Simulation summary

Cu15O12(AsO4)2 in P1 | DFT (r2SCAN) | bulk modulus K: 123 GPa
LiMgSc5V2N8 in R3m | DFT (r2SCAN) | bulk modulus K: 189 GPa
rutile-type zirconium dioxide | DFT (r2SCAN) | bulk modulus K: 213 GPa; vs expt.: ZrO2 (ZrO2 type, 7-coordinated, P21/c): bulk modulus = 210 GPa
SrBeSi in P63/mmc | DFT (r2SCAN) | bulk modulus K: 60 GPa
HgGa6GeAs8 in F-43m | DFT (r2SCAN) | bulk modulus K: 67 GPa
AlV2O5 in C2/c | r2SCAN+U | bulk modulus K: 180 GPa
NiO (nickel(II) oxide) in P63/mmc | r2SCAN+U | bulk modulus K: 209 GPa; vs expt.: NiO (NaCl type, Fm-3m): bulk modulus = 196 GPa
Ca2MoO4 in Fd-3m | DFT (r2SCAN) | bulk modulus K: 129 GPa
Mo2MnAlGe5 in C2 | DFT (PBEsol) | bulk modulus K: 175 GPa
quartz (silicon dioxide) in P3221 | DFT (r2SCAN) | bulk modulus K: 38 GPa; vs expt.: bulk modulus = 38 GPa (quartz, 300 K)
AlMoO3 in P63/mmc | r2SCAN+U | bulk modulus K: 217 GPa
cubic Laves phase ScIr2 | DFT (r2SCAN) | bulk modulus K: 236 GPa
CuSi2N3 in Cmc21 | DFT (r2SCAN) | bulk modulus K: 141 GPa
full-Heusler ScCo2Ge | DFT (r2SCAN) | bulk modulus K: 146 GPa
Cu2Zn in Fm-3m | DFT (r2SCAN) | bulk modulus K: 142 GPa
GaPO4 (gallium orthophosphate) in Cmcm | DFT (r2SCAN) | bulk modulus K: 75 GPa
zinc-blende AlP in F-43m | DFT (PBEsol) | bulk modulus K: 87 GPa; vs expt.: bulk modulus = 95 GPa
Ag2Cd5SnO8 in I4/mmm | DFT (r2SCAN) | bulk modulus K: 135 GPa
LaMoN3 in C2/c | DFT (r2SCAN) | bulk modulus K: 91 GPa
MnFe3O2(PO4)2 in P-1 | r2SCAN+U | bulk modulus K: 122 GPa
Mn2Si3O8 in P-1 | DFT (r2SCAN) | bulk modulus K: 46 GPa
Li4Ni3Mn3Nb2O16 in P1 | r2SCAN+U | bulk modulus K: 120 GPa
(KrF2)(ClF5) in P212121 | r2SCAN+rVV10 | bulk modulus K: 10 GPa
Nb3Tc in Fm-3m | DFT (r2SCAN) | bulk modulus K: 215 GPa